wurtzite Zn0.67Mg0.33O:Li (4.17% of cation sites) with compensating O vacancies (2.08% of O sites), σ = 0, single SQS configuration, Zn30Mg16Li2O47 by HSE06 on r²SCAN+rVV10 geometries (remark: this method missed its lab check) -> computed VBM–CBM gap (counting any defect levels) 3.23 eV
polar o-Hf0.5Zr0.5O2 co-doped on the cation sublattice with La (6.25%) and Ta (6.25%), in-plane cell vectors of the polar phase's (001) plane scaled by +2% biaxial strain, own orientation of lowest energy, one special quasi-random Hf14Zr14La2Ta2O64 cell by r²SCAN (remark: not checked against measurements) -> computed VBM–CBM gap (counting any defect levels) 4.22 eV
Y-doped antipolar orthorhombic Pbca HfO2 with 6.25% Y on the cation sites and 1.56% charge-compensating O vacancies on the O sites, in-plane cell vectors of the polar phase's (111) plane scaled by +2% biaxial strain, own orientation of lowest energy, one special quasi-random Hf30Y2O63 cell by HSE06 on r²SCAN+rVV10 geometries (remark: not checked against measurements) -> computed VBM–CBM gap (counting any defect levels) 5.59 eV
wurtzite Al0.67Sc0.33N with Zn on 8.33% of the cation sites and Si on 8.33% of the cation sites, stress-free, one quasi-random Al24Sc16Si4Zn4N48 cell, lowest unconstrained path found for polarization reversal in 48 formula units by HSE06 on r²SCAN+rVV10 geometries -> computed VBM–CBM gap (at the transition state) 3.54 eV
Zn/Ge co-substituted wurtzite GaN with cation-site fractions of 12.5% Zn and 12.5% Ge, σ = 0, single SQS configuration, Ga36Zn6Ge6N48 by HSE06 on r²SCAN+rVV10 geometries (remark: this method missed its lab check) -> computed VBM–CBM gap (counting any defect levels) 2.25 eV
antipolar Pbca phase of HfO2 with 12.5% Ti substitution on the cation sublattice, in-plane cell vectors of the polar phase's (111) plane scaled by 0% biaxial strain, own orientation of lowest energy, one special quasi-random Hf28Ti4O64 cell by HSE06 on r²SCAN+rVV10 geometries (remark: not checked against measurements) -> computed VBM–CBM gap (counting any defect levels) 4.59 eV
180° (010) wall between ferroelectric domains of Pca21 orthorhombic ZrO2, Pbca-like wall (tetragonal pattern reversed, polar layers in register), -3% biaxial strain across the polar axis by r²SCAN+rVV10 (remark: not checked against measurements) -> computed VBM–CBM gap (with the walls, on the supercell's k-mesh) 4.27 eV, VBM energy measured from the VBM of a single domain 0.00 eV
a parallel bilayer of CdI2 in AbC AbC stacking, sites lettered from the bottom, anions in capitals by HSE06 on r²SCAN+rVV10 geometries (remark: not checked against measurements) -> computed VBM–CBM gap 3.33 eV
orthorhombic (oIII, Pca2_1) Hf0.75Zr0.25O2 with 6.25% of its oxygen sites left vacant without charge compensation, σ = 0, single SQS configuration, Hf24Zr8O60 by HSE06 on r²SCAN+rVV10 geometries (remark: not checked against measurements) -> computed VBM–CBM gap (counting any defect levels) 1.55 eV
sphalerite-type Al0.67Sc0.33N with Zn and Hf occupying 4.17% and 4.17% of the cation sublattice, respectively, σ = 0, single SQS configuration, Al28Sc16Hf2Zn2N48 by HSE06 on r²SCAN+rVV10 geometries (remark: this method missed its lab check) -> computed VBM–CBM gap (counting any defect levels) 3.38 eV
orthorhombic Pca2_1 ZrO2:Mg (3.12% of cation sites) with compensating vacancies on 1.56% and additional uncompensated vacancies on 3.12% of the O sites, cell relaxed to zero stress, single Zr31MgO61 SQS, all units switched together through Pbcm, oxygen penetrating the cation planes by HSE06 on r²SCAN+rVV10 geometries -> computed VBM–CBM gap (at the transition state) 1.80 eV
Zn/Zr co-substituted wurtzite AlN with cation-site fractions of 16.7% Zn and 16.7% Zr, Al32Zn8Zr8N48 SQS (one configuration), (0001) film strained biaxially by 0%, homogeneous +P to -P or reverse switching through the layered hexagonal structure by HSE06 on r²SCAN+rVV10 geometries -> computed VBM–CBM gap (at the transition state) 1.90 eV
Zn/Mo co-substituted wurtzite GaN with cation-site fractions of 25% Zn and 8.33% Mo, no applied stress, one quasirandom Ga32Zn12Mo4N48 supercell, single-domain homogeneous reversal by way of the h-BN-type structure by HSE06 on r²SCAN+rVV10 geometries (remark: an electronic state is unsure; a structure has almost no gap, so the k-mesh may be too coarse; a structure wasn't relaxed in its final electronic state) -> computed VBM–CBM gap (at the transition state) 0.79 eV
orthorhombic antipolar ZrO2 (space group No. 61, Pbca) containing uncompensated oxygen vacancies on 1.56% of the O sublattice, lattice-matched to the (001) plane of the polar phase at 0% biaxial strain, in its own lowest-energy orientation, Zr32O63 supercell by HSE06 on r²SCAN+rVV10 geometries (remark: not checked against measurements) -> computed VBM–CBM gap (counting any defect levels) 2.30 eV
rock-salt MgO:Ti with 2 Ti substituting for Mg and 2 Mg vacancies, 16 formula units, lowest-energy configuration found, relaxed to zero stress, space group C2/m by DD-PBE0 on r²SCAN+rVV10 geometries (remark: not checked against measurements) -> computed VBM–CBM gap 5.59 eV
V,N-codoped polar orthorhombic ZrO2 (Pca2₁) with V on 12.5% of cation sites and N on 6.25% of anion sites, mechanically free, single SQS configuration Zr28V4O60N4, uniform polarization flip, spacer layers turn polar and polar layers turn into spacers by HSE06 on r²SCAN+rVV10 geometries (remark: the polar phase is strongly distorted; a more distorted form of the stress-free polar phase is lower) -> computed VBM–CBM gap (at the transition state) 3.33 eV